First-principles data

| formula | space group | functional | result |
|---|---|---|---|
| FeSi-type manganese monosilicide | - | r2SCAN meta-GGA | interband contribution to ε2 at 0.5 eV 40; interband contribution to ε2 at 0.75 eV 45; interband contribution to ε2 at 1 eV 32; interband contribution to ε2 at 1.25 eV 22; interband contribution to ε2 at 1.5 eV 19; interband contribution to ε2 at 2 eV 18 |
| tetragonal BaMgSr4 | P4/mmm | r2SCAN meta-GGA | interband contribution to ε2 at 3 eV 3.7; interband contribution to ε2 at 5 eV 1.6 |
| orthorhombic Ir3Ni3Ti2 | Pmmm | r2SCAN meta-GGA | interband contribution to ε2 at 3 eV 30; interband contribution to ε2 at 5 eV 8.0 |
| tetragonal Ga3Rh4Sr2Zn | P-4m2 | r2SCAN meta-GGA | interband contribution to ε2 at 3 eV 9.9; interband contribution to ε2 at 5 eV 4.2 |